{"compound": "amorphous Al₂O₃ surface with 7.2 fluorine atoms per square nanometer", "system": "etch step *AlF2 + HF(g) → *AlF2-F + H (on 1 O) (HF splitting its H-F bond), at a site with one Al that starts bonded to F at 1.65, F at 1.72, O at 1.79 and O at 1.82 Å, 1.11 nm² cell", "method": "r2SCAN+rVV10", "remark": "one patch of a glass that a learned potential made; one site of one small amorphous model; the surface is metastable, as it has a lower form", "Al-F distance at the transition state (a bond that the reaction forms) [Å]": 1.92, "scissile F–H bond length in the transition structure [Å]": 1.07, "TS imag. freq. (lower limit) [1/cm]": 295}
{"compound": "reaction Cu(cyclo[CCH2CH2CHCHCH2CH2CH])(hfac)* → Cu(hfac)* + cyclo[CCH2CH2CHCHCH2CH2CH]* on Al-terminated θ-CuAl2(001)", "system": "hfac: hexafluoroacetylacetonate", "method": "RPBE//rev-vdW-DF2", "remark": "this method puts whole depositions too far uphill; the surface itself rearranges", "energy of reaction with all species adsorbed separately [eV]": -0.57}
{"compound": "gaseous Sb(SH)2", "system": "name: bis(sulfanyl)antimony", "method": "binary-encounter-Bethe (BEB) theory on Hartree-Fock orbitals with an ωB97M-V threshold", "remark": "not checked against measurements", "Maxwellian-averaged ionization rate coefficient at an electron temperature of 2 eV [m³/s]": 8.7e-16, "Maxwellian-averaged ionization rate coefficient at an electron temperature of 3 eV [m³/s]": 5.3e-15, "Maxwellian-averaged ionization rate coefficient at an electron temperature of 5 eV [m³/s]": 2.7e-14, "Maxwellian-averaged ionization rate coefficient at an electron temperature of 10 eV [m³/s]": 1.1e-13}
{"compound": "(011̄2) InF₃", "system": "reaction InI* + F* + HI(g) → InI2* + HF(g) at a top In atom (originally bonded to 6 F), 1.17 nm² cell", "method": "RPBE//r2SCAN+rVV10", "remark": "not checked against measurements; a state may be metastable", "ΔE of ligand uptake [eV]": 0.24}
{"compound": "vanadium(III) chloride", "space_group": "R3̄, #148", "method": "r2SCAN+rVV10//rev-vdW-DF2", "remark": "has imaginary modes; open d shells are described poorly without a U; only collinear orders in a small cell were searched", "net magnetisation per formula unit [μ_B]": 2, "largest atom-resolved magnetic moment [μ_B]": 1.85}
{"compound": "gas-phase reaction Al(iPrCp)3 → Al(iPrCp)2 + iPrCp", "method": "ωB97M-V//PBE0-D3(BJ)", "remark": "not checked against measurements", "bond dissociation enthalpy (BDE) at 298 K [kJ mol⁻¹]": 276.4, "free energy change ΔG for the reaction at 298 K, 1 bar [kJ mol⁻¹]": 209, "free energy change ΔG for the reaction at 500 K, 1 bar [kJ mol⁻¹]": 161, "free energy change ΔG for the reaction at 700 K, 1 bar [kJ mol⁻¹]": 113}
{"compound": "beta-silicon nitride", "system": "H-C pair (Hᵢ–C_Si), in its lowest form at each charge", "method": "hybrid DFT (HSE06)", "remark": "not checked against measurements", "defect level E(+1/-1) − Ev, hydrostatic strain with ΔV/V₀ = -1.5% [eV]": 2.870, "defect level E(+1/-1) − Ev, hydrostatic strain with ΔV/V₀ = +1.5% [eV]": 2.873, "defect level E(+1/-1) − Ev, (001) biaxial strain of -2% [eV]": 2.860, "defect level E(+1/-1) − Ev, (001) biaxial strain of +2% [eV]": 2.884, "CTL (+1/-1) from the valence band edge at -1% strain, [100] uniaxial loading, most favourable orientation [eV]": 2.889, "CTL (+1/-1) from the valence band edge at +1% strain, [100] uniaxial loading, most favourable orientation [eV]": 2.869}
{"compound": "the aqueous cleavage of the Si-C bond of SiF-CH2 at a corner of the cage Si4(CH2)6, whose other corners bear H (a cluster model of SiC) by F⁻", "system": "3 further explicit waters, etchant at 1 mol/L, associative path", "method": "ωB97M-V/SMD//B3LYP-D4", "remark": "this method missed its lab check; the change with temperature is unreliable", "Gibbs energy of activation at 80 °C taken as the largest increase from the reactants or any preceding minimum [kJ mol⁻¹]": 174.8, "lg(k/s⁻¹) per bond from Eyring theory at 80 °C and c(etchant) = 1 mol/L": -13.0}
{"compound": "rutile TiO₂ (110) surface after fluorination (5.2 × 10¹⁴ terminal and 5.2 × 10¹⁴ bridging F atoms/cm²)", "system": "surface F atom (bonded to Ti; level with the surface's top heavy atom; one of 6 alike)", "method": "HSE06 ΔSCF on r2SCAN+rVV10 geometries", "remark": "its lab check passed, but had no case like this; one of several forms of this termination; the surface is metastable, as it has a lower form", "F 1s BE (vs. E_vac, one-point calibration to experiment) [eV]": 690.81}
{"compound": "wurtzite GaN alloyed with Dy at 4.17% of the cation sites", "system": "stress-free, one quasi-random Ga46Dy2N48 cell, single domain", "method": "hybrid DFT (HSE06)", "remark": "not checked against measurements", "stiffness coefficient C11 [GPa]": 345, "stiffness coefficient C12 [GPa]": 132, "stiffness coefficient C13 [GPa]": 103, "stiffness coefficient C33 [GPa]": 367, "stiffness coefficient C44 [GPa]": 94}
{"compound": "a free-standing (210) film of 19 cation layers cut from rock salt (Fm-3m) MgO", "system": "bare", "method": "r2SCAN on r2SCAN+rVV10 geometries", "remark": "not checked against measurements", "surface energy γ (mean of both faces) [J/m2]": 1.87, "energy relative to the bulk rock salt (Fm-3m) phase [meV per cation]": 240.2, "absolute difference in E_vac between the top and bottom surfaces [eV]": 0.00}
{"compound": "amorphous phase of In-Ga-Zn-O with 3:2:1 cation stoichiometry", "system": "O atom (neighbours Ga at 1.89 Å (which has 5 O), Ga at 1.92 Å (5 O), In at 2.13 Å (5 O); 2.59 Å from the defect) at an O vacancy holding one H (charge +1; as H on metal; the missing O was bonded to 3 In and 1 Ga; nearest metals Ga at 2.1 Å, In at 2.2 Å, In at 2.3 Å, In at 2.6 Å and Zn at 3.6 Å)", "method": "LAK ΔSCF on r2SCAN geometries", "remark": "not checked against measurements; a learned potential made the glass; without the cell's charged background, about 0.2 eV higher per unit of positive charge", "oxygen 1s core-level binding energy minus its mean value in the film without defects [eV]": -0.17}